r2SCAN meta-GGA gives a dilute Ag solute in Heusler Co2MnSi (space group Fm-3m) (remark: it replaces Co) a dissolution energy at saturation of 1.79 eV, a relaxation volume ΔV_rel of 10.9 Å³ per solute atom and an impurity moment μ_imp of 0.1 μB.
r²SCAN+rVV10 predicts that a dilute Mn impurity in β-HgS (remark: it replaces Hg) has a dissolution energy at saturation of 0.12 eV, a relaxation volume ΔV_rel of -9.2 Å³ per solute atom and an impurity moment μ_imp of 4.2 μB.
r2SCAN meta-GGA gives a dilute Mn impurity in BaIn₄ (space group #139) (remark: it replaces In) a dissolution energy at saturation of 0.36 eV, a relaxation volume ΔV_rel of -10.2 Å³ per solute atom and an impurity moment μ_imp of 4.3 μB.
r²SCAN+rVV10 gives a dilute Si impurity in mitrofanovite Pt₃Te₄ (remark: it replaces Te) a dissolution energy at saturation of 1.46 eV and a relaxation volume ΔV_rel of -1.4 Å³ per solute atom.
r2SCAN meta-GGA gives a dilute Au solute in Ni2Si (space group Pnma) (remark: it replaces Si) a dissolution energy at saturation of 1.05 eV and a relaxation volume ΔV_rel of 7.8 Å³ per solute atom.
r2SCAN meta-GGA gives a dilute Al solute in Ni3In (space group P63/mmc) (remark: it replaces In) a dissolution energy at saturation of 0.15 eV and a relaxation volume ΔV_rel of -6.3 Å³ per solute atom.
r2SCAN meta-GGA predicts that a dilute Cu impurity in Yb₃Pd (space group #62) (remark: it replaces Pd) has a dissolution energy at saturation of -0.01 eV and a relaxation volume ΔV_rel of -0.3 Å³ per solute atom.
r2SCAN meta-GGA gives a dilute Pt impurity in Co₂B (space group #140) (remark: it replaces Co) a dissolution energy at saturation of 1.13 eV, a relaxation volume ΔV_rel of 6.4 Å³ per solute atom and an impurity moment μ_imp of 0.2 μB.
r2SCAN meta-GGA gives a dilute Nb impurity in TiVMn₂ (space group #123) (remark: it replaces Ti) a dissolution energy at saturation of 0.27 eV, a relaxation volume ΔV_rel of 2.9 Å³ per solute atom and an impurity moment μ_imp of -0.8 μB.
r2SCAN meta-GGA gives a dilute Cu impurity in VNiP (space group #62) (remark: it replaces V) a dissolution energy at saturation of 0.26 eV and a relaxation volume ΔV_rel of 0.3 Å³ per solute atom.
r2SCAN meta-GGA gives a dilute Sn impurity in TiPt₈ (space group #139) (remark: it replaces Ti) a dissolution energy at saturation of 0.14 eV and a relaxation volume ΔV_rel of 4.8 Å³ per solute atom.
r2SCAN meta-GGA gives a dilute Al solute in W2C (space group Pbcn) (remark: it replaces W) a dissolution energy at saturation of 0.62 eV and a relaxation volume ΔV_rel of -1.3 Å³ per solute atom.